Calculated properties

| crystal | symmetry | system | functional | remark | result |
|---|---|---|---|---|---|
| diffusion of the pair of substitutional S and a vacancy on Al sites in bulk CsCl-type RhAl | - | - | DFT-r2SCAN | not checked against measurements | Em 2.12 eV |
| amorphous MgAl2O4 | - | one H2 molecule, at one cell's bottleneck, in a ring of 2 Al, 2 Mg and 4 O atoms, centred 1.86 Å from the nearest atom of the undisturbed glass, closest contact H to O 1.84 Å | r²SCAN+rVV10 | not checked against measurements; a learned potential made the glass | activation energy for permeation, from the gas phase to the top of the easiest path through the glass 1.51 eV; ETS − E_min for diffusion (TS: highest point of the easiest path through the glass, min: lowest-energy site) 1.60 eV; zero-point contribution to the permeation barrier 0.20 eV |
| bond-breaking step CH₃CH₂I* → C₂H₅* + iodine adatom on ruthenium (0001) with a preadsorbed CH₃ density of 5.9 nm⁻² | - | lateral cell area: 1.02 nm² | optB88-vdW//rev-vdW-DF2 | not checked against measurements | reaction energy with each species adsorbed separately -1.64 eV |
| alpha-quartz SiO2 | P3221 | Al on Si's site next to Sn on Si's site, charge 0, spin 1/2, about C1 symmetry, nucleus: Si with 4 O at 1.60 to 1.62 Å, 4.62 Å from the atom with the most spin | DFT-HSE06 | HSE06, which gave the structure, may spread the hole too far; the isotropic part lacks core polarization | eigenvalue of A(²⁹Si) closest to zero 0.44 MHz; ²⁹Si hyperfine parameter A2 (principal values ordered by magnitude) 0.75 MHz; ²⁹Si HF tensor principal value Aii (largest in magnitude) 0.80 MHz |
| reactant complex of the gas-phase reaction MoO2Br2 + Si(OH)3(Si(OH)3) → MoO2(Si(OH)3)Br + SiBr(OH)3 | - | singlet; second reactant: a molecular model of an oxygen vacancy, which is an Si-Si bond; surface modeled: silica | PW6B95-D3(BJ)//ωB97X-D3(BJ) | not checked against measurements | enthalpy minus the summed enthalpies of the isolated reactants, all at 298 K -74.5 kJ/mol |
| Si at the Hf site near the interface of orthorhombic Hf₀.₅Zr₀.₅O₂(100) on a-SiO₂ | - | 6.3 Å from interface 1 on the orthorhombic Hf₀.₅Zr₀.₅O₂ side, site coordinated by 7 O | DFT-HSE06 | one site in one model; this method missed its lab check | isotropic hyperfine coupling constant A_iso of the 17O nucleus with the most spin density, charge state +1 -46.1 MHz |
| tungsten monocarbide | P6̄m2 | Ga incorporated on the W sublattice, chemical potentials bounded by the elemental phases or spontaneous vacancy formation, competing compounds not considered | optB86b-vdW on r²SCAN geometries | not checked against measurements | solution energy of Ga under W-rich conditions, relative to bulk Ga 4.79 eV; solution energy of Ga under C-rich conditions, relative to bulk Ga 4.30 eV |
| bimolecular gas-phase exchange AlH₂(C₂H₅) + SiH₄ → AlH₃ + SiH₃CH₂CH₃ | - | - | PBE0-D3(BJ)//ωB97X-D3(BJ) | not checked against measurements | ΔH_rxn at 298 K -3.3 kJ/mol |
| amorphous In-Ga-O with In:Ga = 1:5 | - | O atom (bonded to 3 Ga; 3.86 Å from the defect) at interstitial H (charge +1; as a hydroxyl; nearest metals Ga at 2.5 Å, In at 2.6 Å, Ga at 2.6 Å, Ga at 2.7 Å and In at 2.8 Å) | HSE06 on r²SCAN geometries | such values missed their lab check; a learned potential made the glass | C_Q (e²qQ/h) of ¹⁷O 6.21 MHz |
| SiH₂I₂* ⟶ SiH₂I* + I* on a 6.1 nm⁻² I-precovered, Si-terminated NiSi₂(111) surface | - | lateral cell area: 1.15 nm² | optB88-vdW//rev-vdW-DF2 | the same calculation in rev-vdW-DF2 missed its lab check on clean surfaces' barriers; it binds differently on the clean surface | TS energy shift, covered minus clean surface, gas-referenced 0.59 eV |
| amorphous In-Ga-Zn oxide (In:Ga:Zn = 1:4:1) | - | Ga atom (bonded to 5 O; 3.30 Å from the defect) at interstitial H (charge -1; as a hydroxyl; nearest metals Ga at 2.4 Å, In at 2.7 Å, Ga at 3.0 Å, Ga at 3.3 Å and Ga at 3.4 Å) | DFT-r2SCAN | such values missed their lab check; a learned potential made the glass; metals trap two of the electrons, and in HSE06 such forms are almost never as stable as charge +1; includes a lasting rearrangement of the glass | C_Q (e²qQ/h) of ⁷¹Ga -14.7 MHz; quadrupolar asymmetry 0.49 |
| baddeleyite-type hafnium(IV) oxide | - | complex of Si incorporated on the Hf sublattice and C incorporated on the O sublattice, O site surrounded by 4 Hf atoms averaging 2.20 Å away, m_tot(q = -1) = 1 μB, m_tot(q = -2) = 0 μB | DFT-HSE06 | one charge is never the lowest (negative U); such values missed their lab check | ΔE_rel at q = -1, initial geometry q = -2 1.07 eV; Huang–Rhys factor in charge state -1, starting from the geometry of charge state -2 29; ħω_eff, charge state q = -1, along the -1/-2 configuration coordinate 31 meV; ΔE_rel at q = -2, initial geometry q = -1 1.09 eV; Huang–Rhys factor in charge state -2, starting from the geometry of charge state -1 28; ħω_eff, charge state q = -2, along the -1/-2 configuration coordinate 33 meV |
| abstraction MoO₂F₂(g) + SiCl₃(g) → MoO₂F(g) + SiCl₃F(g) | - | - | CCSD(T)//ωB97X-D3(BJ) | the same calculation in ωB97M-V missed its lab check on transition metals' reaction enthalpies | ΔH_rxn at 298 K -107.4 kJ/mol |
| antipolar orthorhombic (Pbca) ZrO₂ doped with 12.5 cat.% Y, charge-compensated by oxygen vacancies on 3.12% of the O sites | - | εxx = εyy = -2% referred to the polar phase's (001) plane, this phase's own lowest-energy orientation, one SQS realization, Zr₂₈Y₄O₆₂ | r²SCAN+rVV10 | not checked against measurements | shortest axis of the pseudocubic unit cell 4.999 Å; pseudocubic lattice parameter bpc, with apc ≤ bpc ≤ cpc 5.177 Å; max(apc, bpc, cpc) 5.299 Å |
| H₂O₂ on fluorinated cubic bixbyite In₂O₃(111) with F_br at 3.4 nm⁻² | - | molecularly adsorbed at 0.56 per nm² | HSE06-D3//r²SCAN+rVV10 | not checked against measurements | ΔE_ads (negative means binding) -1.27 eV |
| the aqueous equilibrium [Bi(H3SiO4)(H2O)7]²⁺ ⇌ [Bi(H3SiO4)(OH)(H2O)5]⁺ + H2O + H⁺ | - | ligand, in any protonation state: silicate | LC-ωPBE-D3(BJ)/SMD//B3LYP-D4 with no outer waters and a literature proton hydration energy | the same calculation in ωB97M-V/SMD missed its lab check; the method's mean absolute error on like measurements is 4.1 log units | pKa (25 °C) 1.7 |
| abstraction Ga(C₂H₅)₃(g) + CF₃(g) → Ga(CH₃CH)(C₂H₅)₂(g) + CHF₃(g) | - | - | PW6B95-D3(BJ)//ωB97X-D3(BJ) | the same calculation in ωB97M-V missed its lab check on activation energies | enthalpic barrier at 298 K from infinitely separated reactants along the doublet reaction path 13.8 kJ/mol |
| carborundum | P6₃mc | sodium interstitial at the 90-degree Si-core basal-plane Shockley partial, 4H polytype, Burgers vector 1/3⟨1-100⟩, line along ⟨11-20⟩, glide plane (0001), core structure: glide set, with the single-period reconstruction, one defect per 12.3 Å of line | HSE06 on r²SCAN geometries | the same calculation in r2SCAN missed its lab check in Si; the clean core has a lower form, which was corrected for | defect–dislocation binding energy at EF = EV + 0.76 eV, positive for attraction 1.89 eV; defect–dislocation binding energy at EF = EV + 2.61 eV, positive for attraction 1.97 eV |
| elementary step NH₂NH* + * → NH₂* + NH* on Rh(100) | - | - | rev-vdW-DF2 | - | nitrogen–nitrogen distance in the transition structure (bond being broken) 2.05 Å; absolute value of the transition-state imaginary frequency, frozen slab 316 cm⁻¹; Q_ads^TS (Bader, net) -0.45 e; zero-point vibrational energy correction to the forward reaction barrier -0.13 eV |
| Si0.5Ge0.5(100), with OH on each dimer's Si and H on its Ge, on alternate sides of the row | - | band of the C-H stretch of CH3 bonded to N (one mode per cell) at the reacting site after the step O-H* + Hf(NMe2)4 → O-Hf(NMe2)3* + HNMe2, 1.2 nm² cell | DFT-PBEsol | one random arrangement of the alloy; the product may have lower forms | harmonic frequency ω 2908 cm⁻¹ |
| CH₂C(C)CC(ads) → CHC(C)CC(ads) + H(ads) on RuAl(110) with mixed Al/Ru termination | - | - | r²SCAN+rVV10//rev-vdW-DF2 | the same calculation in rev-vdW-DF2 missed its lab check; the slab's lower magnetic state isn't used | activation energy from the adsorbed reactant 1.07 eV |
| amorphous In-Ga-O with In:Ga = 1:2 | - | O atom (bonded to 1 In and 2 Ga at 1.86 to 2.17 Å), quenched structure 7, no defects | r²SCAN with semicore states | such values missed their lab check; a learned potential made the glass | C_Q (e²qQ/h) of ¹⁷O 4.50 MHz |
| ordered Mg₀.₇₅Cd₀.₂₅Te | P4̄3m | Na interstitial defect, alloy with ordered site occupancies | DFT-HSE06 | the carriers may be the host's own; a lower state may be missing; a further charge may be stable; this method missed its lab check | sole stable charge state 1 e |
| layered hexagonal (held flat) GaN with Be on 25% of the cation sites and Sn on 25% of the cation sites | - | stress-free, one quasi-random Ga24Be12Sn12N48 cell | DFT-r2SCAN | not checked against measurements | cell length a 3.269 Å; cell parameter c 4.947 Å |